Formula & Case & Functional & Remark & Hf 4f7/2 core ionization energy (relative to the vacuum level of the surface with no adsorbate, calibrated using one experimental peak) [eV] \\
\hline
amorphous HfO2 surface at a coverage of 6.7 OH per nm² & surface Hf atom (bonded to 6 O, and to N of the adsorbate; 3.2 Å below the adsorbate-free surface's top heavy atom) beside intact adsorbed SiH3(NEt2), coverage 0.84 per nm² & PBEsol ΔSCF on r²SCAN+rVV10 geometries & its lab check passed, but had no case like this; one small patch, and a learned potential made the glass; its calibration, in a metal, may not carry over; less sure for a transition metal in a compound & 20.47 \\